Calculations on Ni<sub>6</sub>PdY<sub>12</sub> in Im-3 with r2SCAN yield a magnetization of 0.095 T and a spin polarization P at the Fermi energy of -3 %. With r2SCAN, we obtain for Mn<sub>5</sub>S<sub>6</sub> in P-31c a density of states at the Fermi energy of 0.29 per eV per atom.